Crystal & Symmetry & System & Method & Result \\
\hline
(Al$_x$Rh$_{1-x}$)$_2$O$_3$ (x = 0.25) & #167 & disordered solid solution & HSE06 hybrid DFT & theoretical band gap with spin-orbit coupling 2.89 eV \\
GaSb$_{1-x}$P$_x$ (x = 0.111) & #216 & disordered solid solution & HSE06 hybrid DFT & theoretical band gap with spin-orbit coupling 0.72 eV; theoretical gap bowing 1.86 eV \\